compound, theory, remark, ΔE_r (each adsorbed species calculated separately) [eV]
step in which adsorbed CH3CH2OH and adsorbed F react to give adsorbed CH3CH2O and adsorbed HF on Ru(0001), rev-vdW-DF2, not checked against measurements, 0.04
CH3C(CH3)N* dissociation to CH3C(CH2)N* + H* at the (321) surface of molybdenum, optB88-vdW//rev-vdW-DF2, not checked against measurements, -0.68